| formula | symmetry | system | method | remark | result |
|---|---|---|---|---|---|
| Ga2Al3PSb2As2 | C2, no. 5 | - | LDA | doubtful: it includes the strain energy of another functional's geometry | formation energy per atom -0.29 eV per atom |
| α-V2O5 | Pmmn | H substituting for O (1-fold site), 5% H | r2SCAN | - | net spin magnetic moment per cell 1 Bohr magnetons; max. atomic spin moment ms 0.324 Bohr magnetons |
| AgCu4Al3 | Pmma, no. 51 | - | WC | - | near-Fermi-level density of states (DOS, window half-width ≈ 0.4 eV) 0.233 states/eV per atom |
| YScGa6Al4N12 | C2, no. 5 | - | HSE06 | - | median optical excitation energy 8.401 eV |
| Cs5HBr4 | I4/mmm | (001) surface, 17.6 Å film | r2SCAN | - | theoretical band-gap energy 3.26 eV |
| CoPtSi(110) slab | F-43m, no. 216 | film thickness 3.9 Å | PBEsol+SOC | - | workfunction 5.07 eV |
| Pt2SnBi(100) slab | Pmmn, no. 59 | film thickness 8.4 Å | WC | doubtful | near-Fermi-level density of states (DOS, window half-width ≈ 0.2 eV) 0.579 states/eV per atom |
| CuC4N2H4Cl2 | - | Hg substituting for Cu in a sheet, 1 in 4 | HSE06 | - | VBM depth below vacuum 6.75 eV |
| Y2Ir3Ga | P63/mmc, no. 194 | neutral Y antisite on the Ir site, periodic cell with 36 atoms | HSE12s | - | near-Fermi-level density of states (DOS, window half-width ≈ 0.4 eV) 0.481 states/eV per atom |
| Fe2Pd8Sb(100) slab | C2/m, no. 12 | film thickness 13.3 Å | HSE06 | - | theoretical band-gap energy 0.00 eV |
| Ti2PtNiSi2 | R3m, no. 160 | Nb dopant on a Ti site (10-fold site), 1-in-8 replacement | r2SCAN | - | lattice constant a 4.042 angstrom; unit-cell edge length c 19.91 angstrom; mean distance between the dopant and its 10 nearest neighbours 2.698 angstrom; relative change in mean atomic volume 0.624 % |
| TiSnSi2O8 | Pmmm, no. 47 | - | PBEsol | - | volume 9.7 Å³/atom |